With r2SCAN-D4//ωB97X-D3(BJ), we obtain for the product complex of the gas-phase ligand exchange Nb((CH3)3CN)(N(CH3)2)3 + SiH2Cl2 → Nb((CH3)3CN)(N(CH3)2)2Cl + SiH2ClN(CH3)2 (singlet state) (remark: not checked against measurements) a relative enthalpy at 298 K (vs. separated reactants) of -132.6 kJ/mol.